{"formula": "tetragonal Y2CoAl8", "sg": "P4/mmm", "xc": "DFT (r2SCAN)", "shear modulus μ [GPa]": 76, "Young's modulus of elasticity [GPa]": 179}
{"formula": "La2Ir2Ga", "sg": "Cmce", "xc": "DFT (r2SCAN)", "shear modulus μ [GPa]": 21, "Young's modulus of elasticity [GPa]": 60}
{"formula": "orthorhombic LaAu3Zn2", "sg": "Cmcm", "xc": "DFT (r2SCAN)", "shear modulus μ [GPa]": 15, "Young's modulus of elasticity [GPa]": 43}
{"formula": "trigonal TiTaN", "sg": "P3m1", "xc": "DFT (r2SCAN)", "shear modulus μ [GPa]": 133, "Young's modulus of elasticity [GPa]": 339}